First-principles data

With GGA-PBEsol, we obtain for Ni on Ti sites of the (131) twin boundary in the C54 polymorph of TiSi2 (1.37 solute atoms per nm², with a the shortest axis and c the longest) (remark: not checked against measurements) an energy of segregation from the same kind of site in bulk TiSi2 to the most stable site (negative if bound) of -0.75 eV.